Q: What does PW91 give for Ge1 Hf1 N8 Si4 (Pm) (remark: doubtful: it includes the strain energy of another functional's geometry)?
A: The alloy formation enthalpy from the Pm parent compounds GeSi₂N₄ and HfSi₂N₄ is 19.59 meV atom⁻¹.